Calculated properties

| crystal | symmetry | method | remark | transverse elastic wave velocity in the polycrystal [km s⁻¹] | Debye characteristic temperature from elastic data [K] |
|---|---|---|---|---|---|
| ZnCuMn3Hf | No. 160 | MACE-MPA-0 (machine-learned potential) | - | 2.362 | 331.5 |
| WGe3O8 | Immm | GGA-PBEsol | - | 4.158 | 634.4 |
| CdNa2I4 | No. 65 | PBEsol+D3(BJ) | - | 1.429 | 147.6 |
| AlGa3In4P8 | No. 115 | GGA-PBEsol | - | 3.034 | 355.4 |
| ZnCuIr4Sn4 | C2/m | SevenNet-l3i5 (machine-learned potential) | - | 1.566 | 199.1 |
| Fe2BaO6 | No. 162 | HSE06 | not the ground state | 3.115 | 437.7 |
| Ir3RbCs2S6 | No. 8 | GGA-PBEsol | - | 2.389 | 285.1 |
| Ni2AlFe3 | No. 156 | GGA-PBEsol | doubtful | 3.775 | 566.1 |
| Re2S2TeSe | No. 44 | MACE-MPA-0 (machine-learned potential) | - | 2.196 | 265.9 |
| Al2AsSb | No. 115 | GGA-PBEsol | - | 2.879 | 322.0 |
| HgCu2SiSTe2Se | No. 8 | PET-OMat-S (machine-learned potential) | - | 1.827 | 208.0 |
| InTl3K2Br6 | No. 5 | PET-OMat-S (machine-learned potential) | - | 1.195 | 118.0 |